Simulation summary

crystal	system	method	remark	result
silanol-terminated SiO2(101) in the α-cristobalite structure, αOH = 4.9 OH/nm² (single silanols only)	reaction O-HfCl3* + H2S → O-HfCl2(SH)* + HCl (co-reactant's ligand exchange; following O-H* + HfCl4 → O-HfCl3* + HCl; the grafted Hf is bonded to one O and one OH of the surface), 1.63 nm² simulation cell	rev-vdW-DF2//r2SCAN+rVV10	not checked against measurements	ΔE_ads before reaction (negative if bound) -0.47 eV; reaction energy after desorption of the gaseous product, relative to the separated reactants 0.64 eV; reaction energy for the lowest-energy site found, between separated reactants and separated products 0.57 eV; reaction energy to the adsorbed product state, referenced to the separated reactants, before desorption 0.44 eV; desorption energy E_des (gaseous product) 0.20 eV
Si(100)-(2×1):F with one F per dimer atom	etch step F2(g) → F (on a further Si) + F (on the site's neighbour Si and a further Si), with the surface's Si-Si parted (the first reaction of F2 near the C-Si back bond of (*Si)2CF2; once the site has reacted with 1 F2; C in place of the reacting Si atom), lateral cell size: 1.18 nm²	r2SCAN+rVV10	not checked against measurements	energy of adsorption before reaction (negative = favourable) -0.16 eV; relative energy of the product (separated reactants = 0) -6.28 eV
H-covered InP(001)-2×2	reaction Ga(C2H5)3(g) + H* → Ga(C2H5)2* + C2H6(g) (exchange with a surface group; the molecule's C atom bonds to the surface group's H atom, and the rest of the molecule stays on the surface) at a surface P atom, one H on each dimer, 1.39 nm² cell	rev-vdW-DF2//r2SCAN+rVV10	not checked against measurements	ΔE_ads before reaction (negative if bound) -1.11 eV; reaction energy after desorption of the gaseous product, relative to the separated reactants -1.53 eV; reaction energy to the adsorbed product state, referenced to the separated reactants, before desorption -1.39 eV
2×1-reconstructed clean Si(001)	reaction Ge2H6(g) → Ge2H5* + H* (dissociative adsorption) at neighbouring atoms of two dimers in one row (bare Ge and bare Ge), 2.36 nm² simulation cell	rev-vdW-DF2//r2SCAN+rVV10	not checked against measurements	ΔE_ads before reaction (negative if bound) -0.59 eV; product energy referenced to the separated reactants -1.57 eV; E_rxn at the most stable site found (product vs. separated reactants) -1.54 eV
amorphous Si3N4 with 4.3 NH2 and 4.3 NH per nm²	etch step (*N)2(*NH)Si(NH2) + HF(g) → (*N)2(*NH)SiF + NH3(g) (HF replacing NH2), at the Si that starts bonded to N at 1.71, N at 1.71, N at 1.81 and N at 1.85 Å, whose 1.71 Å bond breaks, 1.16 nm² cell	HSE06-D3(BJ)//r2SCAN+rVV10	not checked against measurements; one patch of a glass that a learned potential made; one site of one small amorphous model; the surface is metastable, as it has a lower form	energy of adsorption before reaction (negative = favourable) -0.62 eV; net energy change from separated reactants to separated products at the best site located -0.89 eV
clean strained Ge(001)-(2×1), ε∥ = −1.5%	reaction Si2H6(g) → Si2H5* + H* (dissociative adsorption) at the two atoms of one dimer (bare Ge and bare Ge), 2.48 nm² simulation cell	rev-vdW-DF2//r2SCAN+rVV10	not checked against measurements	ΔE_ads before reaction (negative if bound) -0.41 eV; product energy referenced to the separated reactants -1.36 eV
bare NiSi(010) surface, indexed in Pnma with b as the shortest axis	etch step HF(g) → F (on 1 Si) + H (on 1 Si) (HF breaking its H-F bond), in-plane supercell area: 1.13 nm2	rev-vdW-DF2//r2SCAN+rVV10	not checked against measurements; the surface is metastable, as it has a lower form	adsorption energy of the reactant in the initial state, negative when bound -0.24 eV; energy of reaction, separated reactants to product -2.20 eV